Computed values

Ag2TiTeO6 [R3, no. 146] was studied in r²SCAN (remark: signs depend on the cell's orientation), where its linear electro-optic coefficient r22 equals -3.62 pm/V, its linear electro-optic coefficient r33 equals 2.54 pm/V, its linear electro-optic coefficient r51 equals 1.58 pm/V, its linear electro-optic coefficient r11 equals 1.23 pm/V, its linear electro-optic coefficient r41 equals -0.42 pm/V and its linear electro-optic coefficient r13 equals -0.06 pm/V. AsTeS2 [P1, no. 1] was studied in r²SCAN and r²SCAN+rVV10 (remark: signs depend on the cell's orientation), where its linear electro-optic coefficient r22 equals 10.0 pm/V, its linear electro-optic coefficient r33 equals 3.12 pm/V, its linear electro-optic coefficient r62 equals 1.75 pm/V, its linear electro-optic coefficient r42 equals 1.44 pm/V, its linear electro-optic coefficient r23 equals 1.44 pm/V and its linear electro-optic coefficient r12 equals 0.74 pm/V. Within r²SCAN, YAl3N4 [Cm, no. 8] (remark: signs depend on the cell's orientation) is found to have a linear electro-optic coefficient r23 of -2.45 pm/V, a linear electro-optic coefficient r42 of -1.81 pm/V, a linear electro-optic coefficient r53 of -1.18 pm/V, a linear electro-optic coefficient r33 of 1.03 pm/V, a linear electro-optic coefficient r31 of -0.74 pm/V and a linear electro-optic coefficient r11 of -0.44 pm/V. Pb3TiO5 [P21, no. 4] was studied in r²SCAN (remark: signs depend on the cell's orientation), where its linear electro-optic coefficient r43 equals -2.84 pm/V, its linear electro-optic coefficient r32 equals -2.75 pm/V, its linear electro-optic coefficient r22 equals 1.90 pm/V, its linear electro-optic coefficient r41 equals -1.20 pm/V, its linear electro-optic coefficient r63 equals -0.27 pm/V and its linear electro-optic coefficient r12 equals -0.16 pm/V. Y2Ge2O7 [P43212, no. 96] was studied in r²SCAN (remark: signs depend on the cell's orientation), where its linear electro-optic coefficient r41 equals -0.03 pm/V. Within r²SCAN, YScO3 [P63cm, no. 185] (remark: signs depend on the cell's orientation) is found to have a linear electro-optic coefficient r33 of -1.67 pm/V, a linear electro-optic coefficient r13 of 0.56 pm/V and a linear electro-optic coefficient r51 of 0.44 pm/V. Within r²SCAN, Sr7CaPt2O12 [R32] (remark: signs depend on the cell's orientation) is found to have a linear electro-optic coefficient r11 of -0.40 pm/V and a linear electro-optic coefficient r41 of 0.07 pm/V. Within r²SCAN and r²SCAN+rVV10, W2MoSe6 [P3m1, no. 156] (remark: signs depend on the cell's orientation) is found to have a linear electro-optic coefficient r33 of -0.14 pm/V, a linear electro-optic coefficient r51 of 0.03 pm/V, a linear electro-optic coefficient r13 of 0.02 pm/V and a linear electro-optic coefficient r22 of 0.01 pm/V. S [P3221] was studied in r²SCAN and r²SCAN+rVV10 (remark: signs depend on the cell's orientation), where its linear electro-optic coefficient r11 equals -0.28 pm/V and its linear electro-optic coefficient r41 equals -0.06 pm/V. CaZn3F8 [Cm] was studied in r²SCAN (remark: signs depend on the cell's orientation), where its linear electro-optic coefficient r33 equals 2.09 pm/V, its linear electro-optic coefficient r11 equals -1.00 pm/V, its linear electro-optic coefficient r53 equals -0.63 pm/V, its linear electro-optic coefficient r62 equals 0.62 pm/V, its linear electro-optic coefficient r31 equals -0.56 pm/V and its linear electro-optic coefficient r51 equals 0.45 pm/V. Ag2In2TeS3 [C2, no. 5] was studied in r²SCAN and r²SCAN+rVV10 (remark: signs depend on the cell's orientation), where its linear electro-optic coefficient r22 equals -1.32 pm/V and its linear electro-optic coefficient r61 equals 0.49 pm/V. Cu2CdSiSe4 [I-42m, no. 121] was studied in r²SCAN (remark: signs depend on the cell's orientation), where its linear electro-optic coefficient r41 equals 2.68 pm/V and its linear electro-optic coefficient r63 equals 2.50 pm/V. TiPtSi [F-43m, no. 216] was studied in r²SCAN (remark: signs depend on the cell's orientation), where its linear electro-optic coefficient r41 equals -0.91 pm/V. CuAl5S8 [F-43m, no. 216] was studied in r²SCAN (remark: signs depend on the cell's orientation), where its linear electro-optic coefficient r41 equals -0.45 pm/V. Sr2BiVO6 [Cmc21, no. 36] was studied in r²SCAN (remark: signs depend on the cell's orientation), where its linear electro-optic coefficient r13 equals 2.10 pm/V, its linear electro-optic coefficient r23 equals 1.26 pm/V, its linear electro-optic coefficient r42 equals 1.04 pm/V, its linear electro-optic coefficient r51 equals 0.74 pm/V and its linear electro-optic coefficient r33 equals -0.28 pm/V. ZnGa2Se3S [P1, no. 1] was studied in r²SCAN (remark: signs depend on the cell's orientation), where its linear electro-optic coefficient r41 equals 3.14 pm/V, its linear electro-optic coefficient r52 equals 3.11 pm/V, its linear electro-optic coefficient r63 equals 3.07 pm/V, its linear electro-optic coefficient r51 equals -0.42 pm/V, its linear electro-optic coefficient r43 equals 0.40 pm/V and its linear electro-optic coefficient r23 equals 0.35 pm/V. Within r²SCAN, Ag3PdF7 [Cm, no. 8] (remark: signs depend on the cell's orientation) is found to have a linear electro-optic coefficient r42 of -2.86 pm/V, a linear electro-optic coefficient r23 of -2.20 pm/V, a linear electro-optic coefficient r11 of 2.20 pm/V and a linear electro-optic coefficient r53 of 0.92 pm/V. Ca4YO(BO3)3 [Cm, no. 8] was studied in r²SCAN (remark: signs depend on the cell's orientation), where its linear electro-optic coefficient r62 equals -1.43 pm/V, its linear electro-optic coefficient r33 equals 1.12 pm/V, its linear electro-optic coefficient r21 equals -1.05 pm/V, its linear electro-optic coefficient r31 equals 1.02 pm/V, its linear electro-optic coefficient r42 equals -0.97 pm/V and its linear electro-optic coefficient r11 equals 0.93 pm/V. CaAlSiN3 [P21, no. 4] was studied in r²SCAN (remark: signs depend on the cell's orientation), where its linear electro-optic coefficient r22 equals 0.87 pm/V, its linear electro-optic coefficient r12 equals 0.40 pm/V, its linear electro-optic coefficient r61 equals 0.28 pm/V, its linear electro-optic coefficient r52 equals 0.15 pm/V, its linear electro-optic coefficient r41 equals 0.14 pm/V and its linear electro-optic coefficient r43 equals -0.14 pm/V. Within r²SCAN and r²SCAN+rVV10, ZnIn2TeS3 [P1] (remark: signs depend on the cell's orientation) is found to have a linear electro-optic coefficient r12 of -0.41 pm/V, a linear electro-optic coefficient r31 of 0.17 pm/V, a linear electro-optic coefficient r33 of 0.15 pm/V, a linear electro-optic coefficient r42 of 0.14 pm/V, a linear electro-optic coefficient r51 of 0.05 pm/V and a linear electro-optic coefficient r53 of -0.05 pm/V. Within r²SCAN, GaAl2(PO4)3 [C2, no. 5] (remark: signs depend on the cell's orientation) is found to have a linear electro-optic coefficient r32 of 0.28 pm/V and a linear electro-optic coefficient r43 of 0.18 pm/V. Mg2CdZn2Te5 [I-4m2, no. 119] was studied in r²SCAN and r²SCAN+rVV10 (remark: signs depend on the cell's orientation), where its linear electro-optic coefficient r13 equals 3.22 pm/V and its linear electro-optic coefficient r51 equals 3.13 pm/V. Cd3BeO4 [Pmn21] was studied in r²SCAN (remark: signs depend on the cell's orientation), where its linear electro-optic coefficient r33 equals -3.95 pm/V, its linear electro-optic coefficient r13 equals 3.64 pm/V, its linear electro-optic coefficient r51 equals 3.26 pm/V, its linear electro-optic coefficient r42 equals 2.95 pm/V and its linear electro-optic coefficient r23 equals 2.77 pm/V. Within r²SCAN, BiIrSe [P213] (remark: signs depend on the cell's orientation) is found to have a linear electro-optic coefficient r41 of 1.02 pm/V.